Simulation summary

| Compound | Case | Theory | Remark | Binding energy Eb referenced to an isolated F atom, positive for a bound state, with the defect charge unchanged at +3 [eV] | F binding energy with EF at midgap of a-InGaZnO4 (free-atom reference, positive = bound) [eV] |
|---|---|---|---|---|---|
| N substituting for O together with added F near the amorphous SiO2/amorphous InGaZnO4 interface (structural model 2) | at a depth of 6.4 Å in amorphous InGaZnO4 from interface 1 | HSE06 | one site in one model; includes a wider rearrangement of the stack; an unsure charge correction; not checked against measurements | 3.55 | 2.50 |